DFT results

With vdW-DF2, we obtain for NbCl5 adsorbed on bare cubic TaN(100), distorted (coverage 0.65 per nm², intact) (remark: distant slab atoms move, so it may depend on the cell's size; the thin slab distorts; the surface is metastable, as it has a lower form) a shortest bond from adsorbate Nb to surface Ta of 2.89 Å.